{"compound": "tetragonal Rb₂N₃I", "space_group": "P4/mbm", "system": "Se atom occupying a N lattice site (5-fold site), 1 out of 12", "method": "r2SCAN", "total spin moment ms of the cell [Bohr magnetons]": 1, "largest local spin magnetic moment μ_spin [Bohr magnetons]": 0.229}
{"compound": "SrTlO2Br", "space_group": "P21/m", "system": "(010) surface, 4.4 Å film", "method": "HSE03", "remark": "doubtful: it includes the strain energy of another functional's geometry", "surface energy [J m⁻²]": 0.3}
{"compound": "Hf2TaPt9", "space_group": "P4/mmm", "system": "neutral Hf vacancy, 24-atom cell", "method": "OFR2", "density of states N(E) averaged over approximately EF ± 0.4 eV [states/eV per atom]": 0.403}
{"compound": "NiAs-type AlAs", "space_group": "P63/mmc", "method": "TASK", "density of states N(E) averaged over approximately EF ± 0.4 eV [states/eV per atom]": 0.098}